{"compound": "trigonal Ga6NP5", "space_group": "No. 156", "system": "neutral gallium vacancy (site 2 of 6), 48-atom cell, from the pure elements", "method": "SG4", "remark": "doubtful", "E_f [eV]": 3.7}
{"compound": "Fe3AlN4", "space_group": "R3m", "system": "neutral Al vacancy, 32-atom cell, from the pure elements", "method": "DFT (PBEsol)", "E_f [eV]": 5.9}
{"compound": "tetragonal Sr2AuGa4Ge3", "space_group": "No. 115", "system": "neutral strontium self-interstitial, 40-atom cell, from the pure elements", "method": "DFT (PBEsol)", "remark": "doubtful", "E_f [eV]": 1.6}
{"compound": "orthorhombic In2S3", "space_group": "No. 70", "system": "neutral sulfur vacancy (site 1 of 2), 40-atom cell, S-rich", "method": "PET-OMat-S+D3(BJ) (machine-learned potential)", "E_f [eV]": 2.0}
{"compound": "tetragonal VSiSb", "space_group": "No. 129", "system": "neutral vanadium vacancy, 24-atom cell, from the pure elements", "method": "DFT (PBEsol)", "E_f [eV]": 2.3}
{"compound": "Ba2GeNAs", "space_group": "P21/m", "system": "neutral H interstitial, 40-atom cell, from the pure elements", "method": "LAK", "remark": "doubtful: it includes the strain energy of another functional's geometry", "E_f [eV]": 0.2}
{"compound": "Y2Cu2Ga", "space_group": "C2/m", "system": "neutral Y interstitial, 35-atom cell, from the pure elements", "method": "SOGGA", "remark": "doubtful: it includes the strain energy of another functional's geometry", "E_f [eV]": 2.3}
{"compound": "orthorhombic TaNb2", "space_group": "No. 65", "system": "neutral tantalum on the niobium site (next to 8 Nb), 24-atom cell, Ta-rich", "method": "DFT (PBEsol)", "E_f [eV]": 0.0}